First-principles data

With DFT (PBEsol), we obtain for orthorhombic Mn₃SnC [Cmcm, no. 63] a ΔEf of -0.01 eV atom⁻¹.
With DFT (PBEsol), we obtain for a neutral Ge vacancy (9-fold site) in tetragonal Ca₅Ge₃H [I4/mcm, no. 140] (36-atom cell) (remark: doubtful: it relaxed to a cell whose proportions differ from the given one's by over 8%) a DOS near EF (about ±0.4 eV) of 0.421 states/eV per atom.
With optPBE-vdW, we obtain for orthorhombic Nb₃HfV₂GeSi₂ [Amm2, no. 38] (remark: doubtful: it includes the strain energy of another functional's geometry) a ΔEf of -0.42 eV atom⁻¹.
With HSE12s, we obtain for hexagonal LaHfAu₂Ga₂ (11-20) [P-6m2, no. 187] (4.4 Å film) a theoretical VBM–CBM gap of 0.00 eV.